HSE06+D3 predicts that an ultrathin sheet of Y₂GeCl₂ (space group R-3m) (1 layer) has a calculated E_g (direct) of 1.113 eV.

r2SCAN+SOC predicts that In₄AgLa₅ (space group P4/mmm) (remark: doubtful: it includes the strain energy of another functional's geometry) has a formation energy per atom of -0.57 eV/atom.

BEEF-vdW predicts that Ru2Co3Ni5Ag6 (space group P1) has a net magnetization of 0.52 Bohr magnetons per atom.

r2SCAN gives the Cd_{Si} defect (site 5 of 5) in 15R-silicon carbide (1 in 35) a total spin moment per cell of 2 Bohr magnetons and a highest spin moment of any atom of 0.295 Bohr magnetons.

vdW-DF2 gives Cu₃Pt₃Ag₂ (space group R-3m) (remark: doubtful: it includes the strain energy of another functional's geometry) an energy of mixing ΔE_mix (reference states: Pt₅Cu₃ and Ag₅Cu₃, both in space group R-3m) of 11.60 meV atom⁻¹.

r2SCAN predicts that the Hᵢ[0] defect in CsGeO₆I (space group P312) (27-atom cell, from the pure elements) has an E_f of 0.00 eV.

PBEsol gives the Vac_{O}[0] defect (site 5 of 5) in NbTaO₅ (space group Cc) (28-atom cell, from the pure elements) an E_f of 4.60 eV.

HISS predicts that the Zr_{Hf}[0] defect in ordered Hf₀.₂₅Zr₀.₇₅ (space group Pmm2) (32-atom cell) has a density of states within about 0.4 eV of the Fermi energy of 0.600 states/eV per atom.

MACE-MPA-0 (machine-learned potential) gives the Vac_{Fe}[0] defect in Fe₃Mg₂P (space group R-3m) (24-atom cell, from the pure elements) (remark: not the ground state) an E_f of 0.93 eV.

r2SCAN+rVV10 predicts that AlB₅N₆ (space group P-62m) has a D_calc of 2.407 g/cm3, an avg. NN distance r_NN of 1.483 angstrom, a lattice constant a of 4.515 angstrom, a c lattice constant of 6.450 angstrom, an average distance from B to its 3 nearest neighbors of 1.467 angstrom and an average distance from Al to its 3 nearest neighbors of 1.721 angstrom.

LDA predicts that a neutral O vacancy (site 1 of 3) in SrGa2O4 (space group Ama2) (42-atom cell, from the pure elements) (remark: doubtful: it includes the strain energy of another functional's geometry) has an E_f of 4.47 eV.

vdW-DF-cx gives PtTaS₂Se₂ (space group P3m1) a density of states within about 0.4 eV of the Fermi energy of 0.308 states/eV per atom.

HSE06 predicts that the (100) surface of TaIr (space group Pmma) (20.6 Å film) (remark: doubtful: it includes the strain energy of another functional's geometry) has a surface energy per unit area of 2.41 J m-2.

r2SCAN predicts that Y3Zn2Si4 (space group C2/m) has a density of states within about 0.4 eV of the Fermi energy of 0.280 states/eV per atom.

BEEF-vdW predicts that the (100) surface of Ti5Si (space group Cmmm) (9.8 Å film) (remark: doubtful: it includes the strain energy of another functional's geometry) has a surface energy per unit area of 1.79 J m-2.

HISS predicts that an InCuRhNb(110) slab (space group F-43m) (11.1 Å film) has a workfunction of 4.39 eV.